Simulation summary

thermal ALD of HfSi from the precursor HfCl$_{4}$ with SiH$_{4}$ as second and H$_{2}$ as third reactant on Si-terminated HfSi(210) (axes b < c < a), doses: 10 Pa for 2 s then 100 Pa for 10 s then 100 Pa for 10 s, with 5 s purges | a mean-field microkinetic model on RPBE//rev-vdW-DF2 (worse than guessing on published processes) (remark: this model missed its lab check; some by-products' volatility is assumed; no growth of HfSi; that may be false, as this functional puts deposition too far uphill) | net Hf growth per cycle (100 °C) 0.00 atoms/nm² | net Si growth per cycle (100 °C) 0.00 atoms/nm² | net Hf growth per cycle (200 °C) 0.00 atoms/nm² | net Si growth per cycle (200 °C) 0.00 atoms/nm² | net Hf growth per cycle (300 °C) 0.00 atoms/nm² | net Si growth per cycle (300 °C) 0.00 atoms/nm²